Within r2SCAN meta-GGA, interstitial O in a stack of amorphous Al2O3 between W(110) electrodes (2.2 Å from the electrode's outer plane at interface 1, 8.8×10¹³ per cm²) (remark: one site in one model) is found to have a length of the O atom's shortest bond, to Al of 1.75 Å.